NbAs in I41md, +2.4% biaxial strain in the (001) plane, other dimensions held by CHGNet 0.3.0 (machine-learned potential) => strain-induced change in total energy 17.82 meV atom⁻¹, direction-averaged in-plane stress σip (positive for tension) 5.879 GPa
10H-ZnS in P6_3mc, no. 186, [0001] axis strained uniaxially by +4.5% by PBE => strain-induced change in total energy 14.09 meV atom⁻¹, applied uniaxial stress (σ > 0 for tension) 4.974 GPa
Ba6In2NF in Fm-3m, no. 225, -3.6% uniaxial deformation along [001], cell otherwise fixed by PET-MAD-S 1.6 (machine-learned potential) => strain-induced change in total energy 8.719 meV atom⁻¹, applied uniaxial stress (σ > 0 for tension) -2.386 GPa
MoTiTe4 in P4/mmm, +1.5% biaxial strain in the (001) plane by SevenNet-0 (machine-learned potential) => strain-induced change in total energy 4.851 meV atom⁻¹, direction-averaged in-plane stress σip (positive for tension) 1.957 GPa